{"compound": "Zr3N4", "space_group": "Pnma", "system": "temperature: 300, mass of: Zr, mass: 149.4", "method": "Boltzmann equation in r2SCAN, with Zr's mass set to 149.4", "directionally averaged κL at 300 K from the r2SCAN phonon BTE with one element's mass altered [W/m·K]": 4.88, "lattice thermal conductivity along the most conductive direction at 300 K (BTE, r2SCAN, atomic mass of one element changed) [W/m·K]": 7.86, "lattice thermal conductivity along the least conductive direction at 300 K (BTE, r2SCAN, one element's atomic mass modified) [W/m·K]": 2.86, "ratio of κph along the most conductive direction to that along the least conductive at 300 K with one element assigned a different mass (Boltzmann transport, r²SCAN meta-GGA)": 2.75, "r2SCAN BTE isotope-pure κph at T = 300 K, averaged over directions, with one element assigned a different mass [W/m·K]": 4.99, "mean fractional linewidth ⟨Γ/ω⟩ at T = 300 K from the phonon BTE (r2SCAN, one element assigned a different mass) [%]": 2.10}
{"compound": "CaBi2Te4", "space_group": "R-3m", "system": "temperature: 300, mass of: Ca, mass: 24.3", "method": "Boltzmann equation in r2SCAN+rVV10, with Ca's mass set to 24.3", "directionally averaged κL at 300 K from the r2SCAN phonon BTE with one element's mass altered [W/m·K]": 2.12, "lattice thermal conductivity along the most conductive direction at 300 K (BTE, r2SCAN, atomic mass of one element changed) [W/m·K]": 2.76, "lattice thermal conductivity along the least conductive direction at 300 K (BTE, r2SCAN, one element's atomic mass modified) [W/m·K]": 0.85, "ratio of κph along the most conductive direction to that along the least conductive at 300 K with one element assigned a different mass (Boltzmann transport, r²SCAN meta-GGA)": 3.23, "r2SCAN BTE isotope-pure κph at T = 300 K, averaged over directions, with one element assigned a different mass [W/m·K]": 2.14, "mean fractional linewidth ⟨Γ/ω⟩ at T = 300 K from the phonon BTE (r2SCAN, one element assigned a different mass) [%]": 1.74}